Simulation summary

KBaAs (F-43m) by DFT-LDA → theoretical Eg^dir 1.217 eV
SnP2O6F2 (P-3) by rev-vdW-DF2 → theoretical Eg^dir 4.518 eV